DFT results

## VCrPt2 in P4/mmm
PET-OMat-S (machine-learned potential) results
mean atomic volume: 13.9 A^3/atom

## Pb3HfTiMnO9 in P3m1
mTASK results
maximum spin magnetic moment on a single atom: 3.146 μ_B